DFT results

## HF adsorbed on the clean Nb(110) surface, not dissociated, surface concentration 0.81E14 cm-2
r2SCAN+rVV10 results
remark: at best metastable, as a reacted form is lower in r2SCAN+rVV10
shortest bond from adsorbate F to surface Nb: 2.37 Å
largest change in F-H bond length on adsorption: 0.054 Å